{"compound": "Mo(CO)6 adsorbed on bare MgO(100)", "system": "coverage 0.71 per nm², intact", "method": "HSE06-D3//r²SCAN+rVV10", "remark": "not checked against measurements; a bond of the surface opens", "energy of adsorption, negative when adsorption is favorable [eV]": -0.81}
{"compound": "MoCl5 adsorbed on (112)-oriented, Si-terminated tetragonal MoSi2 after prior adsorption of 19.4 Mo atoms/nm²", "system": "1.24 nm² surface supercell", "method": "optB88-vdW//rev-vdW-DF2", "remark": "the same calculation in rev-vdW-DF2 missed its lab check on clean surfaces; the surface itself rearranges; the layer rearranges into a lower form than its reference; an adsorbed state may be short-lived; it may split as it lands", "E_ad (negative = bound) [eV]": -8.31}